{"formula": "Sr₄BiTe₂Br(100) surface", "sg": "I4/mmm, no. 139", "case": "13.2 Å thick layer", "xc": "HISS+SOC", "conduction band minimum below the vacuum level [eV]": 2.22}